compound  symmetry  system  theory  remark  result
amorphous indium gallium zinc oxide with an atomic ratio of In:Ga:Zn = 1:3:2  -  In atom (with a share of the trapped electrons; neighbours O at 2.23, 2.36 and 2.37 Å; nearest metal Ga at 3.01 Å; 3.85 Å from the defect) at interstitial H (charge -1; as a hydroxyl; nearest metals Ga at 2.4 Å, Ga at 2.5 Å, Ga at 2.5 Å, Ga at 2.7 Å and In at 3.3 Å)  r2SCAN meta-GGA  such values missed their lab check, which had only other elements; a learned potential made the glass; it may ionize in a larger cell; metals trap two of the electrons, and in HSE06 such forms are almost never as stable as charge +1  C_Q(¹¹⁵In) 241 MHz; electric field gradient asymmetry parameter 0.73
AuAl2  Fm-3m  N trapped at a vacancy of Au, N next to 4 Al  r2SCAN meta-GGA  -  QTAIM atomic charge q(N) -2.46 e; V_Bader(N) 19.4 Å^3
a single Ir adatom on bare IrO2(110)  -  unreacted with the surface  DFT (PBEsol)  the same calculation in r2SCAN+rVV10 missed its lab check; may include a change of the surface itself; the thin slab distorts  atomic binding energy to the surface, referenced to the atom in vacuum (positive if bound) 4.73 eV
gaseous Ga(NH2)3  -  name: triamidogallium  ωB97X-D3(BJ)  -  central atom–ligand distance d(Ga–N) 1.825 Å; angle subtended at Ga by two N atoms 120 deg
Si-I  -  point defect Ta(i), charge +2, spin 3/2, about Td symmetry, nucleus: Si with 4 Si at 2.35 to 2.36 Å, 6.1 Å from the atom with the most spin, mean of 24 alike  PBEsol on HSE06 geometries  sensitive to the k-mesh; the isotropic part lacks core polarization  Fermi-contact hyperfine coupling a for silicon-29 -1.44 MHz; anisotropic ²⁹Si hyperfine constant b (A∥ = a + 2b) -0.38 MHz
substrate-free ZrO2 film with a thickness of 8 cation layers, cut parallel to the (011) plane of the polar Pca21 crystal  -  polarization along c, H2O adsorbed on both sides, 2 per side per 38 Å² surface cell  LDA on r2SCAN+rVV10 geometries  the same calculation in r2SCAN+rVV10 missed its lab check; includes the effect of the field from its faces' net charge; it may have no barrier to the lower form; rough, as the bare film leaves this phase; only metastable  adsorption energy per H2O relative to the bare film (negative if favorable) -1.439 eV
GaN:Mg (P63mc, [Mg] = 2.7×10²¹ cm⁻³, 6.25% of Ga sites)  -  neutral dopants arranged periodically, fixed undoped r2SCAN cell, without spin-orbit interaction  LAK on r2SCAN geometries  not checked against measurements  hole Fermi energy (Ev − EF) with the acceptors replaced by host atoms and their holes compensated by jellium 0.264 eV
gaseous IrO(OH)⁻  -  doublet, anion of: hydroxooxoiridium  r2SCAN-D4//ωB97X-D3(BJ)  -  change in electronic energy from doublet to quartet 0.56 eV
low-density a-InGaZnO4 containing one V_O, ρ = 5.53 g cm⁻³  -  -  HISS  a learned potential made the glass; not checked against measurements  σ[ε(+2/0)] over samples, each charge at its lowest-energy site 0.13 eV
the reaction CH2C(CH2)NH2* → CH2C(CH2)NH* + H* on Si-terminated CoSi2(111)  -  -  rev-vdW-DF2  this method missed its lab check  activation energy from the adsorbed reactant 0.92 eV
the aqueous cleavage of the Si-N bond of Si(NH2)3-NHCH3 (a cluster model of SiCN) by water  -  3 further explicit waters, in pure water, associative path  LC-ωPBE-D3(BJ)/SMD//B3LYP-D4  this method missed its lab check; ωB97M-V's Si-N barriers are far below those from measured etch rates  Gibbs energy of activation at 25 °C taken as the largest increase from the reactants or any preceding minimum 60.6 kJ/mol; log10 of the pseudo-first-order Eyring rate constant per bond in s⁻¹ at 25 °C in pure water 2.2
β-Ga2O3 (C2/m) with F on 5.56% of the O sites (3.2×10²¹ cm⁻³)  -  periodic array of neutral dopants, site beside 3 Ga (1 of them tetrahedral), at the undoped r2SCAN lattice, site symmetry m, no spin-orbit coupling  r2SCAN meta-GGA  the same calculation in HSE06 missed its lab check; another form is close in energy, and other methods may prefer it  optical (conductivity) effective mass of electrons in the a direction (undoped host, RBA, same carrier density) 0.625 mₑ; electron optical effective mass along b from the rigid bands of the pristine host at equal carrier density 0.583 mₑ; rigid-band electron optical mass normal to the (001) plane of the dopant-free host at the same carrier concentration 0.574 mₑ
Ni(111) with adsorbed CH3C(C)(CH3)NH2  -  -  rev-vdW-DF2  this method missed its lab check  formation energy taking CH4(g), NH3(g) and H2(g) as reference states 2.58 eV
the reaction CH3CNCH* → CH3CNC* + H* on Ni-terminated δ-Ni2Si(100) (axes b < a < c)  -  -  optB88-vdW//rev-vdW-DF2  the same calculation in rev-vdW-DF2 missed its lab check  activation energy from the adsorbed reactant 0.71 eV
GaAs  F-43m, #216  fully relaxed (110)[1-10] shear deformation  r2SCAN meta-GGA  -  volumetric strain at a shear strain of 1.4% 0.0 %; volumetric strain at a shear strain of 3.5% 0.0 %; volumetric strain at a shear strain of 7% -0.1 %; volumetric strain at a shear strain of 10.5% -0.2 %; volumetric strain at a shear strain of 14% -0.3 %; volumetric strain at a shear strain of 17.5% -0.6 %
amorphous InGaO_x (In/Ga = 1/1)  -  O atom (bonded to 1 In and 2 Ga; 3.62 Å from the defect) at an O vacancy holding one H (charge -1; as H on metal; the missing O was bonded to 1 In and 2 Ga; nearest metals In at 1.5 Å, Ga at 1.7 Å, Ga at 2.7 Å, Ga at 3.5 Å and In at 3.7 Å)  LAK on r2SCAN geometries  such values missed their lab check; a learned potential made the glass; metals trap two of the electrons, and in HSE06 such forms are almost never as stable as charge +1  ¹⁷O C_Q 5.20 MHz
NF⁺ formation from gaseous NFCl⁺ by neutral loss of Cl  -  -  ωB97M-V//ωB97X-D3(BJ)  not checked against measurements  ΔE of dissociation at 0 K 3.60 eV
α-quartz SiO2  -  (Al(Si)–F(O)) defect complex, charge -1, spin 1/2, about C1 symmetry, nucleus: Si with 3 O at 1.63 to 1.65 Å, with the most spin  PBEsol on HSE06 geometries  this charge is never the stable one  site spin magnetisation (Voronoi-cell integration) 0.513 electrons
bare Mo(110)  -  inhibitor layer of CF3COOH (bound by CF3COOH → C2OF3* + O* + ½ H2), 1.54 nm² cell, 0.7 molecules per nm²  r2SCAN+rVV10  the first product reacted further  mean d(O-Mo) of the bonds to the surface 2.11 Å; mean d(C-Mo) of the bonds to the surface 2.28 Å; mean net Bader charge of the largest adsorbed fragment per molecule -1.42 e; dipole moment change per cell with respect to the uninhibited surface (positive end outward = positive) -0.19 e Å
an isolated pair of neutral K and Nb atoms  -  lowest electronic state found, head-on collision, by centre-of-mass energy  scalar-relativistic LDA  not checked against measurements  r_min at 1 eV 2.031 Å; r_min at 3 eV 1.845 Å; r_min at 10 eV 1.599 Å; r_min at 30 eV 1.344 Å; r_min at 100 eV 1.053 Å; r_min at 300 eV 0.808 Å
gaseous OSiMe3  -  name: trimethylsiloxyl radical  ωB97M-V//ωB97X-D3(BJ)  -  O 2p contribution to the orbital occupied by the extra electron at the optimized anion geometry 77 %; C 2p contribution to the orbital occupied by the extra electron at the optimized anion geometry 15 %; root-mean-square orbital radius r_rms of the excess electron (relaxed anion) 1.5 Å
bare (0001) face of ruthenium  -  reaction Ru(EtCp)(NC4H4) → C11H12NRu* + H* (by C-H scission; Ru(EtCp)(NC4H4) = (ethylcyclopentadienyl)(pyrrolyl)ruthenium) at a full inhibitor layer of aniline (bound by aniline → C6H6N* + ½ H2; 1.9 per nm²), in-plane cell area 1.57 nm²  rev-vdW-DF2//r2SCAN+rVV10  not checked against measurements; a spectator ligand has slipped on or left its metal; the inhibitors move aside, over an unknown barrier  ETS − E(separated reactants) -0.82 eV; energy barrier with respect to the adsorbed state 0.71 eV; change in transition-state energy on inhibition, inhibited minus uninhibited, most favourable site on each surface 2.25 eV
the aqueous cleavage of the Si-H bond of Si(OSiH3)3-H (a cluster model of silicon's native oxide) by H3PO4  -  3 further explicit waters, etchant at 1 mol/L, associative path  PBE0-D3(BJ)/SMD//B3LYP-D4  this method missed its lab check  Gibbs energy change ΔG for forming the prereaction complex from the separated reactants at 25 °C 33.4 kJ/mol; G(adduct intermediate) − G(separated reactants) at 25 °C 62.5 kJ/mol; free energy of the second transition state (Si–H bond breaking and hydrogen transfer) with respect to the isolated reactants at 25 °C 97.8 kJ/mol; relative Gibbs energy of the post-reaction complex (25 °C, separated reactants as zero) -63.7 kJ/mol
α-Al2O3  R-3c  Os on Al's site, net spin 2 μB at charge +1 and 1 μB at charge 0  HISS  such values missed their lab check  vertical PL energy, conduction band electron captured by the defect at q = +1 4.27 eV; Franck-Condon photoionization energy for electron release from charge 0 6.48 eV; vertical PL energy, valence band hole captured by the defect at q = 0 2.96 eV; vertical optical ionization energy, hole to the valence band, initial charge state +1 5.18 eV